With SCAN, we obtain for C4 Mg1 Sr1 in Cmmm a hole effective mass (harmonic mean over directions) of 1.358 m₀.
With HLE17, we obtain for Cl6 K2 Pb1 Sn1 in R3 a hole effective mass (harmonic mean over directions) of 0.774 m₀.
Calculations on F1 O2 Sb1 Zn1 in P21/m with rVV10 yield a hole effective mass (harmonic mean over directions) of 1.589 m₀, a VRH shear modulus G of 27.12 GPa, a VRH Young's modulus of 70.86 GPa and a ν_H of 0.306.
With WC, we obtain for Sr3STe2 in P-3m1 a hole effective mass (harmonic mean over directions) of 0.393 m₀.
With r2SCAN, we obtain for Ca2 Mg1 S3 in P-3m1 a hole effective mass (harmonic mean over directions) of 0.556 m₀, a VRH shear modulus G of 43.50 GPa, a VRH Young's modulus of 107.2 GPa, a second-order elastic constant C11 of 120.5 GPa and a second-order elastic constant C12 of 39.65 GPa.
With PBEsol, we obtain for CsRbIn2Br6 in Cm (remark: doubtful) a hole effective mass (harmonic mean over directions) of 1.522 m₀.
Calculations on Br6 Ir1 K2 Li1 in P-3m1 with HSE06 (remark: doubtful) yield a hole effective mass (harmonic mean over directions) of 2.020 m₀.
With PBEsol, we obtain for La2Ti2O7 (lanthanum dititanate) in C2/m (remark: doubtful) a hole effective mass (harmonic mean over directions) of 1.553 m₀.
Calculations on Be2 Ge2 P3 Sb1 in C2 with r2SCAN yield a hole effective mass (harmonic mean over directions) of 0.207 m₀.
With r2SCAN, we obtain for Li1 Lu1 O6 Si2 in R-3 a hole effective mass (harmonic mean over directions) of 1.732 m₀ and a maximum zone-centre vibrational frequency of the computational cell of 818.0 1/cm.
With mTASK, we obtain for As1 Ca4 Cl1 Te2 in I4/mmm a hole effective mass (harmonic mean over directions) of 0.930 m₀.
Calculations on AsSBr in P63mc with PBEsol+D3(BJ) yield a hole effective mass (harmonic mean over directions) of 0.916 m₀.
Calculations on Al1 Au1 Se2 in R-3m with PBEsol yield a hole effective mass (harmonic mean over directions) of 0.487 m₀, a VRH shear modulus G of 20.56 GPa, a VRH Young's modulus of 56.00 GPa, a second-order elastic constant C11 of 86.75 GPa and a second-order elastic constant C12 of 30.96 GPa.
Calculations on La1 O1 P1 Zn1 in R-3m with r2SCAN yield a hole effective mass (harmonic mean over directions) of 0.423 m₀.
With LDA, we obtain for SrHOBr in P63mc a hole effective mass (harmonic mean over directions) of 1.178 m₀.
With SCAN+rVV10, we obtain for Ba1 Bi2 O6 Zr1 in R-3 (remark: doubtful) a hole effective mass (harmonic mean over directions) of 1.402 m₀.
With AK13, we obtain for Al4 N5 Sc1 in I-4m2 (remark: doubtful) a hole effective mass (harmonic mean over directions) of 1.472 m₀.
With PBEsol+D3(BJ)+SOC, we obtain for Cs1 H6 In1 Li1 Rb1 in P3m1 a hole effective mass (harmonic mean over directions) of 0.763 m₀.
With PBEsol, we obtain for BaMgOPo in P63mc a hole effective mass (harmonic mean over directions) of 0.364 m₀, a VRH shear modulus G of 19.61 GPa, a VRH Young's modulus of 50.73 GPa, a second-order elastic constant C11 of 69.09 GPa and a second-order elastic constant C12 of 36.05 GPa.
With PBEsol, we obtain for RaPbTeO6 in P312 (remark: doubtful) a hole effective mass (harmonic mean over directions) of 2.655 m₀.
With HISS, we obtain for Al2 As1 Ga2 P2 Sb1 in Cmm2 a hole effective mass (harmonic mean over directions) of 0.231 m₀, a VRH shear modulus G of 49.71 GPa, a VRH Young's modulus of 123.7 GPa, a maximum zone-centre vibrational frequency of the computational cell of 423.4 1/cm, a mixing enthalpy with respect to Cmm2 Ga2Al2As3Sb and Cmm2 Ga2Al2P3Sb of 3.160 meV atom⁻¹ and a ν_H of 0.244.
Calculations on Ge3 S1 Te2 in Cm with BEEF-vdW yield a hole effective mass (harmonic mean over directions) of 0.360 m₀.
With r²SCAN+D3(BJ)-ATM, we obtain for Ba1 Ca1 La1 Nb1 O6 in I-4 (remark: doubtful) a hole effective mass (harmonic mean over directions) of 2.592 m₀.
Calculations on Li1 Te2 Y1 in I41/amd with TASK yield a hole effective mass (harmonic mean over directions) of 0.395 m₀.